Calculated properties

When Ba2Co3IrAs4 (C222) is calculated with HSE06 (remark: doubtful: the cell and its end members may not have kept one structure), the mixing energy relative to BaIr2As2 and BaCo2As2 in the I4/mmm structure is -176.0 meV per atom.

When orthorhombic copper(I) dicyanamide (CuC2N3) (Cmcm) (biaxially strained by +2% in the (001) plane) is calculated with HSE06+D3, the cell volume per atom is 15 A^3/atom.

When tetradymite-type Bi2Te2Se (+3% strain along the [1-100] axis, no transverse cell relaxation) is calculated with r²SCAN+D3(BJ), the E_strained − E_unstrained is 6.683 meV per atom and the uniaxial stress (tension positive) is 2.116 GPa.

When HfCuIn (P63/mmc) is calculated with r²SCAN+SOC, the formation energy is -0.2 eV/atom.

We ran r2SCAN on tetragonal RuY2Si (P4/mmm) and found that its cell volume per atom is 21 A^3/atom.

We ran LDA (VWN) on rhombohedral LuLiTe2 (R-3m) and found that its average electron effective mass is 0.38 m0.

When Ta4Cr3 (P6/mmm) is calculated with HSE06, the theoretical energy gap is 0.0 eV.

We ran HSE06 on rhombohedral PdZnLa2O6 (R-3) and found that its mass density is 7.365 g/cm3, its average nearest-neighbour interatomic distance is 2.071 angstrom, its lattice parameter a is 5.661 angstrom, its c lattice constant is 13.30 angstrom and its average Pd-site bond length (6 nearest neighbors) is 1.983 angstrom.

We ran MACE-MPA-0 (machine-learned potential) on trigonal Ta3TiC2P2 (P3m1) and found that its bulk modulus K is 250 GPa.

We ran PBEsol on tetragonal AlCu (P4/mmm) and found that its wavenumber of the lowest-lying optical phonon at the Brillouin zone centre (negative if imaginary) is 236.0 cm⁻¹.

When RhPtAl2 (Pmmm) is calculated with HSE06, the wavenumber of the lowest-lying optical phonon at the Brillouin zone centre (negative if imaginary) is 97.83 cm⁻¹.

We ran LDA on tetragonal CaBaSb (P4/nmm) (remark: doubtful: it includes the strain energy of another functional's geometry) and found that its formation energy is -0.9 eV/atom.

When rhombohedral MoNaCl6 (R-3) (+3% strain along the [0001] axis, no transverse cell relaxation) is calculated with LDA, the magnetic moment per atom is 0.1 μB/atom.

We ran HSE06 on orthorhombic SbNO (I212121) and found that its theoretical smallest valence-to-conduction band gap at the same k-point is 2.782 eV.

We ran SG4 on hexagonal trimagnesium dinitride (Mg3N2) (P63/mmc) ((0001) biaxial strain, ε_∥ = -2.25%, ε_⊥ = 0) and found that its wavenumber of the lowest-lying optical phonon at the Brillouin zone centre (negative if imaginary) is 135.3 cm⁻¹.

When tetragonal HgCd2MgTe4 (P-42m) (pressure: 4 GPa) is calculated with HSE06, the theoretical smallest valence-to-conduction band gap at the same k-point is 1.694 eV.

We ran PET-MAD-S 1.6 (machine-learned potential) on A15 SnV3 ([110] axis strained uniaxially by -1.5%) (remark: without LO-TO splitting) and found that its highest-frequency Γ mode without LO–TO splitting is 267 cm⁻¹.

We ran TASK on monoclinic Sr2P2O2S3 (C2/m) and found that its average electron effective mass is 0.45 m0.

When MgCdSeTe (R3m) (at 2 GPa) is calculated with PET-OMat-S (machine-learned potential), the cell volume per atom is 30 A^3/atom.

We ran PBEsol on orthorhombic SnGe (Pmma) (pressure: 4 GPa) and found that its cell volume per atom is 27 A^3/atom.

We ran r²SCAN+D4 on rhombohedral In4NAs3 (R3m) and found that its cell volume per atom is 25 A^3/atom.

We ran r2SCAN on tetragonal Ga6PtNiCo4 (I4/mmm) (remark: without LO-TO splitting) and found that its highest-frequency Γ mode without LO–TO splitting is 287 cm⁻¹.

We ran optPBE-vdW on Mo4Rh3Pt (Cmm2) and found that its cell volume per atom is 15 A^3/atom.

When Cs2GaCl5 (I4mm) is calculated with HSE06 (remark: doubtful: it includes the strain energy of another functional's geometry), the formation energy is -1.7 eV/atom.

We ran r2SCAN on monoclinic Cu8PtNi (P2/m) and found that its cell volume per atom is 12 A^3/atom.

When rhombohedral Pb5SSe4 (R3m) (in the unit cell of Hg5SSe4) is calculated with GW (G0W0 from r²SCAN), the theoretical smallest valence-to-conduction band gap at the same k-point is 0.629 eV.

We ran HSE06 on orthorhombic Al3InP2SbAs (Amm2) and found that its formation energy is -0.4 eV/atom.

We ran MACE-MPA-0 (machine-learned potential) on hexagonal AgIrMg4Ge2 (P-6m2) and found that its bulk modulus K is 73 GPa.

We ran r2SCAN on tetragonal Al2S2Te (I41md) and found that its average electron effective mass is 0.50 m0.

In the lab, unstrained InPO4 (orthorhombic, Cmcm) shows a band gap of 4.5 eV. When InPO4 (I-4) (on the lattice of GaPO4) is calculated with optB86b-vdW, the theoretical energy gap is 3.4 eV.

When tetragonal CdAg2GeS4 (I-42m) (+2% strain along the [100] axis, no transverse cell relaxation) is calculated with r2SCAN, the E_strained − E_unstrained is 2.116 meV per atom and the uniaxial stress (tension positive) is 1.462 GPa.

When hexagonal LiNaSe2 (P-6m2) is calculated with r2SCAN, the N(E) within ~0.2 eV of E_F is 0.117 states/eV per atom.